Calculated properties

Calculations on hafnium orthosilicate (P2, no. 3) with DFT (r2SCAN) yield a density ρ of 4.064 g/cm3, an avg. NN distance rNN of 1.702 Å, a cell parameter a of 5.695 Å, a lattice constant b of 6.156 Å, a lattice parameter c of 9.469 Å and a β (conventional cell) of 92.05 °. Experiment gives HfSiO4 (hafnon, zircon type, I41/amd) a density of 7 g/cm³.
Calculations on ordered GaP0.5As0.5 (P-4m2, no. 115) (under biaxial strain of +1% in the (100) plane) with DFT (r2SCAN) yield a strain energy of 2.362 meV per atom and an average in-plane stress (tensile positive) of 1.741 GPa.